rev-vdW-DF2 gives AlI* on Al-terminated D0₂₃ (tI16) ZrAl3(110) (remark: this method missed its lab check on binding energies) a harmonic Gibbs free energy of adsorption at 10 Pa and 200 °C of -0.81 eV, a harmonic Gibbs free energy of adsorption at 10 Pa and 300 °C of -0.56 eV and a harmonic Gibbs free energy of adsorption at 10 Pa and 400 °C of -0.32 eV.
r2SCAN+rVV10//rev-vdW-DF2 predicts that EtCpH adsorbed on Al-terminated NiAl(100) (EtCpH: 1-ethylcyclopentadiene) (remark: the same calculation in rev-vdW-DF2 missed its lab check on binding energies) has a harmonic Gibbs free energy of adsorption at 10 Pa and 200 °C of -1.36 eV, a harmonic Gibbs free energy of adsorption at 10 Pa and 300 °C of -1.05 eV and a harmonic Gibbs free energy of adsorption at 10 Pa and 400 °C of -0.74 eV.